Computed values

Q: What does r2SCAN meta-GGA give for hexagonal AlN in No. 186 (hexagonal wurtzite, hydrostatic pressure held at 4 GPa, shear in the (0001)[1-100] system, other stresses kept at their hydrostatic values, stress and strain zeroed after pressurization)?
A: The strain perpendicular to the slip plane at a shear strain of 21% is 1.6 %, the strain perpendicular to the slip plane at a shear strain of 24.5% is 1.9 %, the strain perpendicular to the slip plane at a shear strain of 28% is 2.1 % and the strain perpendicular to the slip plane at a shear strain of 31.5% is 2.2 %.

Q: What does r2SCAN meta-GGA give for Al in Fm-3m (in shear on (111) along [1-10], other stresses relaxed) (remark: past the first instability in r2SCAN)?
A: The strain perpendicular to the slip plane at a shear strain of 17.5% is 2.8 %, the strain perpendicular to the slip plane at a shear strain of 18.6% is 3.1 %, the strain perpendicular to the slip plane at a shear strain of 21% is 3.8 % and the strain perpendicular to the slip plane at a shear strain of 24.5% is 4.5 %.

Task: estimate the r2SCAN meta-GGA result for ZrB2 in P6/mmm (AlB2-type structure, in shear on (11-20) along [0001], other stresses relaxed) (remark: past the first instability in r2SCAN).
Answer: strain perpendicular to the slip plane at a shear strain of 24.5% 5.3 %, strain perpendicular to the slip plane at a shear strain of 28% 7.1 %, strain perpendicular to the slip plane at a shear strain of 31.5% 9.3 % and strain perpendicular to the slip plane at a shear strain of 35% 11.9 %

Task: estimate the r2SCAN meta-GGA result for cubic MgO in No. 225 (fully relaxed (001)[100] shear deformation).
Answer: strain perpendicular to the slip plane at a shear strain of 1.4% 0.0 %, strain perpendicular to the slip plane at a shear strain of 3.5% 0.1 %, strain perpendicular to the slip plane at a shear strain of 7% 0.4 %, strain perpendicular to the slip plane at a shear strain of 10.5% 0.9 %, strain perpendicular to the slip plane at a shear strain of 14% 1.9 % and strain perpendicular to the slip plane at a shear strain of 17.5% 3.3 %

Q: What does r2SCAN meta-GGA give for an ordered alloy formed by replacing 1 out of every 2 Ga atoms with Sc in GaN in No. 186 (wurtzite-derived GaScN<sub>2</sub> cell in P3m1, no net charge, (0001) planes fully occupied by scandium, shear loading along [-12-10] on (10-10), relaxed so that only the applied shear stress remains)?
A: The strain perpendicular to the slip plane at a shear strain of 1.4% is 0.0 %, the strain perpendicular to the slip plane at a shear strain of 3.5% is 0.2 %, the strain perpendicular to the slip plane at a shear strain of 7% is 0.6 %, the strain perpendicular to the slip plane at a shear strain of 10.5% is 1.3 %, the strain perpendicular to the slip plane at a shear strain of 14% is 2.2 % and the strain perpendicular to the slip plane at a shear strain of 17.5% is 3.1 %.

Task: estimate the r2SCAN meta-GGA result for TiN in Fm-3m (under a constant hydrostatic tension of 2 GPa, in shear on (110) along [1-10], other stresses relaxed, stress and strain counted from the hydrostatic state).
Answer: strain perpendicular to the slip plane at a shear strain of 1.4% 0.0 %, strain perpendicular to the slip plane at a shear strain of 3.5% 0.2 %, strain perpendicular to the slip plane at a shear strain of 7% 0.6 % and strain perpendicular to the slip plane at a shear strain of 10.5% 1.5 %

Task: estimate the r2SCAN meta-GGA result for cubic AlRu in No. 221 (fully relaxed (123)[11-1] shear deformation) (remark: run without spin, though a magnetic state lies lower at the highest stress).
Answer: strain perpendicular to the slip plane at a shear strain of 1.4% -0.1 %, strain perpendicular to the slip plane at a shear strain of 3.5% -0.2 %, strain perpendicular to the slip plane at a shear strain of 7% -0.1 %, strain perpendicular to the slip plane at a shear strain of 10.5% 0.2 %, strain perpendicular to the slip plane at a shear strain of 14% 0.8 % and strain perpendicular to the slip plane at a shear strain of 17.5% 1.7 %

Q: What does r2SCAN meta-GGA give for cubic Ir in No. 225 (fully relaxed (110)[1-10] shear deformation) (remark: past the first instability in r2SCAN)?
A: The strain perpendicular to the slip plane at a shear strain of 31.5% is -0.6 %.

Task: estimate the r2SCAN meta-GGA result for cubic Pt in No. 225 (fully relaxed (001)[100] shear deformation) (remark: a lower, probably false magnetic state was set aside).
Answer: strain perpendicular to the slip plane at a shear strain of 5.2% 1.1 %, strain perpendicular to the slip plane at a shear strain of 7% 1.8 % and strain perpendicular to the slip plane at a shear strain of 10.5% 3.5 %

Q: What does r2SCAN meta-GGA give for an ordered alloy formed by replacing 1 out of every 4 In atoms with Ga in InP in No. 216 (neutral In<sub>3</sub>GaP<sub>4</sub> supercell, space group P-43m, (111)[11-2] shear, all other stress components relaxed)?
A: The strain perpendicular to the slip plane at a shear strain of 42% is -2.0 % and the strain perpendicular to the slip plane at a shear strain of 45.5% is -2.3 %.

Task: estimate the r2SCAN meta-GGA result for MoSi2 in I4/mmm (C11b structure, under a constant hydrostatic tension of 2 GPa, in shear on (110) along [1-11], other stresses relaxed, stress and strain counted from the hydrostatic state).
Answer: strain perpendicular to the slip plane at a shear strain of 1.4% 0.0 %, strain perpendicular to the slip plane at a shear strain of 3.5% 0.1 %, strain perpendicular to the slip plane at a shear strain of 7% 0.4 %, strain perpendicular to the slip plane at a shear strain of 10.5% 0.8 %, strain perpendicular to the slip plane at a shear strain of 14% 1.4 % and strain perpendicular to the slip plane at a shear strain of 17.5% 2.2 %

Task: estimate the r2SCAN meta-GGA result for cubic Rh in No. 225 (fully relaxed (110)[001] shear deformation) (remark: run without spin, though a magnetic state lies lower at the highest stress).
Answer: strain perpendicular to the slip plane at a shear strain of 1.4% 0.0 %, strain perpendicular to the slip plane at a shear strain of 3.5% 0.0 %, strain perpendicular to the slip plane at a shear strain of 7% 0.2 % and strain perpendicular to the slip plane at a shear strain of 10.5% 0.5 %

Q: What does r2SCAN meta-GGA give for an ordered alloy formed by replacing 1 out of every 8 Ge atoms with Si in Ge in No. 227 (neutral Ge<sub>7</sub>Si supercell, space group P-43m, (111)[11-2] shear, all other stress components relaxed)?
A: The strain perpendicular to the slip plane at a shear strain of 35% is -0.3 %.

Q: What does r2SCAN meta-GGA give for rhombohedral TaLiO<sub>3</sub> in No. 161 (LiNbO<sub>3</sub>-type, (0001)[2-1-10] shear, other stress components relaxed)?
A: The strain perpendicular to the slip plane at a shear strain of 1.4% is 0.0 %, the strain perpendicular to the slip plane at a shear strain of 3.5% is 0.1 %, the strain perpendicular to the slip plane at a shear strain of 7% is 0.3 %, the strain perpendicular to the slip plane at a shear strain of 10.5% is 0.9 %, the strain perpendicular to the slip plane at a shear strain of 12.2% is 1.2 % and the strain perpendicular to the slip plane at a shear strain of 14% is 1.7 %.

Q: What does r2SCAN meta-GGA give for cubic Cu in No. 225 (fully relaxed (001)[100] shear deformation)?
A: The strain perpendicular to the slip plane at a shear strain of 12.2% is 4.0 %.

Task: estimate the r2SCAN meta-GGA result for an ordered alloy formed by replacing 1 out of every 16 Si atoms with Ti in Si in No. 227 (neutral Si<sub>15</sub>Ti supercell, space group F-43m, (111)[11-2] shear, all other stress components relaxed).
Answer: strain perpendicular to the slip plane at a shear strain of 19.2% 0.0 %, strain perpendicular to the slip plane at a shear strain of 20.1% 0.0 % and strain perpendicular to the slip plane at a shear strain of 20.6% 0.0 %